When Li4PaO5 (I4/m, no. 87) is calculated with DFT (r2SCAN), the DOS(EF) (with SOC) is 0.35 per eV per atom.
We ran r2SCAN shifted to the HSE06 gap + SOC on wittichenite BiCu3S3 and found that its RI at 589 nm (along a) is 3.89, its refractive index along the b axis at 589 nm is 3.57 and its c-axis refractive index at 589 nm is 3.87.
We ran DFT (r2SCAN) on Sr2LaTa3O11 (Immm, no. 71) and found that its energy offset between the first and second valence bands is 0.15 eV.
When Ni15O16 (R-3m, no. 166) is calculated with r2SCAN+U, the net magnetic moment μ is 0.13 Bohr magnetons per atom.
When SrY4Pd5 (P4/mmm) is calculated with DFT (r2SCAN), the Sr 4d projected DOS at the Fermi level (states/eV per Sr atom) is 0.62, the Y 4d projected DOS at the Fermi level (states/eV per Y atom) is 0.69 and the Pd 4d projected DOS at the Fermi level (states/eV per Pd atom) is 0.15.
We ran DFT (r2SCAN) on Pt2Sn3 (P63/mmc, no. 194) and found that its Pt 5d projected DOS at the Fermi level (states/eV per Pt atom) is 0.19, its Sn 5s projected DOS at the Fermi level (states/eV per Sn atom) is 0.082 and its Sn 5p projected DOS at the Fermi level (states/eV per Sn atom) is 0.25.
We ran DFT (r2SCAN) on Sc2RhPt (Fm-3m, no. 225) and found that its CIELAB lightness L* is 72, its a* value is 15, its colour coordinate b* is 24 and its CIE 1976 a,b chroma is 28.
When AuRhTeO6 (P-31c) is calculated with DFT (r2SCAN), the formation energy per atom is -0.65 eV atom⁻¹.
We ran DFT (r2SCAN) on Fe4Pd4Pt (I4/mmm, no. 139) and found that its DOS(EF) (with SOC) is 0.74 per eV per atom.
We ran DFT (r2SCAN) on La5InAl2 (I4/mcm, no. 140) and found that its ⟨V_Bader⟩(La) is 29.5 Å3, its ⟨V_Bader⟩(In) is 42.1 Å3 and its ⟨V_Bader⟩(Al) is 33.9 Å3.
When Zr2Ni2P3 (C2/m) is calculated with DFT (r2SCAN), the bare intraband plasma frequency ħω_p is 2.60 eV, the minimum unscreened ħω_p over polarizations is 2.54 eV, the lowest plasmon excitation energy is 19.63 eV, the solar-weighted absorptance of an optically thick sample is 47 %, the VLT (10 nm film) is 27 % and the hyperbolic bandwidth is 0.00 eV.
When Ag4Co2F9 (C2/c, no. 15) is calculated with r2SCAN+U, the net magnetic moment μ is 0.47 Bohr magnetons per atom.
We ran r2SCAN+U+rVV10 on Co5(TeO3)4Br2 (C2/c, no. 15) and found that its CBM effective mass is 12.00 mₑ.
When Y3Mg3Ag2Au (P-62m, no. 189) is calculated with DFT (r2SCAN), the Ag-site Vzz is 4.06 ×10²¹ V/m² and the EFG asymmetry parameter η at the Ag site is 0.00.
When La2NiFeO6 (C2/m, no. 12) is calculated with r2SCAN+U, the ⟨V_Bader⟩(La) is 17.3 Å3, the ⟨V_Bader⟩(Ni) is 7.7 Å3, the ⟨V_Bader⟩(Fe) is 6.8 Å3 and the ⟨V_Bader⟩(O) is 11.5 Å3.
We ran DFT (r2SCAN) on CaMg3Au (P21/m, no. 11) and found that its hyperbolic bandwidth is 0.00 eV and its mean imaginary part of the interband dielectric function from 800 to 2500 nm is 47.